At the optB88-vdW level, Ga3CuIr4La2 (P-4m2, #115) shows a DOS near EF (about ±0.4 eV) of 0.459 states/eV per atom.

According to r2SCAN+SOC, CoAgAl3 (P3m1) has a DOS near EF (about ±0.4 eV) of 0.297 states/eV per atom.

At the r²SCAN level, CuAg8 (P-3m1, #164) shows a DOS near EF (about ±0.4 eV) of 0.251 states/eV per atom.

According to LDA, B substituting for O (site 2 of 2) in Ba2Ir3O9 (I23) (1 in 18) has a DOS near EF (about ±0.4 eV) of 0.553 states/eV per atom.

At the r²SCAN level, a neutral vacant Si site (Va_Si) (8-fold site) in Pt4ScCa2Si3 (C222, #21) (supercell size: 30 atoms) shows a DOS near EF (about ±0.4 eV) of 0.534 states/eV per atom.

According to LDA, Zr substituting for Ti (site 1 of 6) in Ti6V2CN3 (Cm) (1 in 18) has a DOS near EF (about ±0.4 eV) of 0.639 states/eV per atom.

At the LDA level, ZnNi4Y2As3 (C222, #21) shows a DOS near EF (about ±0.4 eV) of 0.569 states/eV per atom.

At the PBEsol level, a neutral W-on-Ir antisite (W_Ir) in WIrO5 (Amm2, #38) (supercell size: 28 atoms) shows a DOS near EF (about ±0.4 eV) of 0.317 states/eV per atom.